crystal & space group & case & measured & functional & remark & total (electronic + ionic) dielectric constant \\
\hline
CuAu-ordered InGaP2 & P-4m2 & - & - & GGA-PBE & doubtful & 15 \\
tetragonal yttrium oxide chloride & No. 129 & +2.25% shear strain between [001] and [100] & - & GGA-PBE & - & 20 \\
LaLuO3 & P3m1 & - & LaLuO3 (perovskite, Pnma): static permittivity 22 (single crystal) & GGA-PBEsol & - & 21 \\
WS2 & P63/mmc & -2% biaxial strain in the (0001) plane & - & PBE+D3(BJ) & - & 12 \\